Calculated properties

Task: estimate the transition-state theory on optB88-vdW//r2SCAN+rVV10 result for the reaction Mo(CO)6 → Mo(CO)5* + CO at a full inhibitor layer of 2,2,6,6-tetramethyl-3,5-heptanedione (enol) (bound by Hthd + OH* → C11H19O2* + H2O; 1.8 per nm²), less one molecule per cell, on amorphous Al2O3 with 7.2 OH/nm² (1.11 nm² cell, gas at 10 Pa) (remark: not checked against measurements; one patch of a glass that a learned potential made; the slab has a lower form; with estimated vibrations).
Answer: log10 of net reaction events per site per second at 150 °C, disregarding competing reactions -3.8, log10 of net reaction events per site per second at 250 °C, disregarding competing reactions -3.2 and log10 of net reaction events per site per second at 350 °C, disregarding competing reactions -2.8

Q: What does r2SCAN+rVV10 give for tetragonal (P42/nmc) HfO2 co-doped with 3.12 at.% Sc and 3.12 at.% Nb (cation basis) (stress-free, one quasi-random Hf30ScNbO64 cell)?
A: The mass density ρ is 10.268 g/cm³ and the effective polar-mode frequency is 148 cm⁻¹.

Q: What does harmonic transition-state theory on r2SCAN+rVV10//rev-vdW-DF2 give for the conversion of adsorbed CH3CH2C(O)CHCCHC and adsorbed oxygen into adsorbed CH3CH2C(O)CHCCC and adsorbed OH on Ir(211) (remark: the same calculation in rev-vdW-DF2 missed its lab check on barriers)?
A: The common logarithm of the rate constant of the forward reaction in s⁻¹ per site, at 200 °C and unit coverages is -9.9, the common logarithm of the rate constant of the forward reaction in s⁻¹ per site, at 300 °C and unit coverages is -5.7, the common logarithm of the rate constant of the forward reaction in s⁻¹ per site, at 400 °C and unit coverages is -2.8 and the log10 of the reverse rate coefficient in s⁻¹ per surface site at 300 °C, for unit coverages of the reacting species is -2.2.

Q: What does ωB97X-D3(BJ) give for the WCl6 + H → WCl5 + HCl abstraction transition state in the gas phase (doublet path)?
A: The magnitude of ν_imag is 563 cm⁻¹, the sum of Hirshfeld charges on the atoms of the first reactant is -0.03 e and the spin density summed over the first reactant's atoms is 0.23.